First-principles data

HSE06 run on Ag3VS4 (P-43m) finished: theoretical band gap = 0.62 eV
r2SCAN run on Mo₄Zr₃Hf₃N₆S₈Br₆ (P3) finished: formation energy ΔE_cp relative to the most competing phases = 5 meV atom⁻¹
HSE06 run on calcium-ferrite-type Ga₂CaO₄ (Pnma) finished: theoretical band gap = 5.08 eV
r²SCAN+rVV10 run on GaSb-I finished: density = 5.59 g/cm³, formation energy ΔE_cp relative to the most competing phases = -206 meV atom⁻¹, cohesive energy = 3.12 eV/atom [observed: density = 5.6137 g/cm³ (single crystal, 298 K), cohesive energy = 2.96 eV per atom (heats of formation)]